| Crystal | Symmetry | System | Functional | Remark | Result |
|---|---|---|---|---|---|
| Ge₃Te₄ | R3̄m, No. 166 | - | DFT-LDA | - | frequency of the lowest Γ-point optical mode (negative values denote imaginary frequencies) 29.82 1/cm |
| body-centered cubic Mo | - | - | r2SCAN+rVV10 | - | average DOS within approximately ±0.4 eV of the Fermi level 0.602 states/eV per atom |
| WMoS2Te2 | Pm | sheet, 1 layer | HSE06+D3(BJ) | - | freestanding-film absorptance A(589 nm) 4.998 %; freestanding-film absorptance A(193 nm) 16.68 % |
| Pd₇InGe₂(100) surface | I4/mmm, No. 139 | t_film = 8.0 Å | GGA-PBEsol | - | calculated electronic band gap 0.00 eV |
| Zn₅S₄Te(100) surface | I4̄, No. 82 | t_film = 13.0 Å | HISS | doubtful: it includes the strain energy of another functional's geometry | E_surf 0.95 J/m2 |
| LiRuBi₂O₆ | P2₁/c, No. 14 | Bi_Li⁰, calculated in a cell of 40 atoms | r²SCAN | not the ground state | average nearest-neighbor outward relaxation at the defect site 0.083 angstrom; maximum atomic displacement in the host lattice 0.223 angstrom |
| Y₂RhSi₂ | P4/mbm, No. 127 | - | BLYP | - | average DOS within approximately ±0.2 eV of the Fermi level 0.515 states/eV per atom |
| Hf3ZrS5Te3 | Pm | neutral Te vacancy (next to 1 Hf and 2 Zr), 24-atom cell | HSE06+D3(BJ) | doubtful: a hybrid seldom loses a moment, so this one has probably kept a false state from its start | calculated energy gap between occupied and unoccupied states 0.000 eV; total spin moment m_s of the cell 0.000 μ_B; max. atomic spin moment m_s 0.045 μ_B |
| Mg₂GaGe(010) surface | P2₁/m, No. 11 | t_film = 7.9 Å | r2SCAN+SOC | doubtful: it includes the strain energy of another functional's geometry | E_surf 0.86 J/m2 |
| In₃Al₃N₄P₂ | P1, No. 1 | - | HSE | - | calculated maximum gap around the Fermi energy 0.213 eV; calculated energy gap between occupied and unoccupied states 0.213 eV |
| β-UNiO₄ | - | Ni_U⁰, calculated in a cell of 24 atoms | GGA-PBEsol | - | average nearest-neighbor outward relaxation at the defect site -0.038 angstrom; maximum atomic displacement in the host lattice 0.267 angstrom |
| MgZn₄Se₄Te | Cm, No. 8 | Liᵢ⁰, relative to the pure elements, supercell of 30 atoms | PET-OMAD-S (machine-learned potential) | - | defect formation energy -0.43 eV |
| Hf₂SnS₄Se₂ | P3m1, No. 156 | Se_S⁰ (site 4 of 4), calculated in a cell of 36 atoms | r2SCAN+D3(BJ) | - | average nearest-neighbor outward relaxation at the defect site 0.030 angstrom; maximum atomic displacement in the host lattice 0.036 angstrom |
| Rh₄PtAl₅ | P4/mmm, No. 123 | - | rev-vdW-DF2 | - | average DOS within approximately ±0.4 eV of the Fermi level 0.320 states/eV per atom |
| Fe₄Al₃ | - | slab cut parallel to the (001) plane, roughly 10 Å in thickness, corresponding to a {100} face of the cubic parent | r²SCAN | - | average DOS within approximately ±0.2 eV of the Fermi level 0.311 states/eV per atom; spin polarization near E_F 9.14 %; max. atomic spin moment m_s 2.548 μ_B |
| TiAu₄Zn₃ | P4/mmm, No. 123 | V_Au⁰, calculated in a cell of 32 atoms | r²SCAN | - | average DOS within approximately ±0.4 eV of the Fermi level 0.484 states/eV per atom |
| Ir(0001) surface | P6₃/mmc, No. 194 | t_film = 11.1 Å | WC | doubtful: it includes the strain energy of another functional's geometry | E_surf 2.67 J/m2 |
| La₂Ag₂O₅(100) surface | C2/m, No. 12 | t_film = 6.1 Å | GGA-PBEsol | - | E_surf 0.63 J/m2 |
| A15 Ta₃Au | - | - | optB88-vdW | - | average DOS within approximately ±0.4 eV of the Fermi level 1.124 states/eV per atom |
| LiMn₃S₄F₂ | P3̄m1, No. 164 | Se_S (3-fold site), 1-in-12 replacement | PBEsol+DMFT | - | maximum long-time d-shell magnetic moment in the paramagnetic phase 4.650 μ_B; max. instantaneous d moment 4.685 μ_B |
| Be4Sn4P4BiSb3 | P1 | - | MACE-MPA-0 (machine-learned potential) | - | G_VRH 28.15 GPa; polycrystalline Young's modulus (Hill) 72.62 GPa; highest zone-center phonon frequency of the computed cell 544.2 1/cm; mixing enthalpy with respect to Cc BeSnPBi and Cc BeSnPSb 0.841 meV per atom; VRH Poisson's ratio 0.290; polycrystalline longitudinal sound velocity 4.263 km/s |
| Sr3Zn2Sn4 | C2/m | (110) surface, 8.7 Å film | BEEF-vdW | - | average DOS within approximately ±0.2 eV of the Fermi level 0.492 states/eV per atom |
| RbTe | P-62m | - | revTPSS | doubtful: it includes the strain energy of another functional's geometry | ΔH_f -0.91 eV atom⁻¹ |
| Hf₂ZrRh | P4/mmm, No. 123 | Hf_Rh⁰, calculated in a cell of 32 atoms | r²SCAN | - | average DOS within approximately ±0.4 eV of the Fermi level 1.004 states/eV per atom |